Q: What does r²SCAN give for ordered PbGe₀.₅Sn₀.₅ (#166) (remark: without LO-TO splitting)?
A: The top optical phonon is 228 cm⁻¹.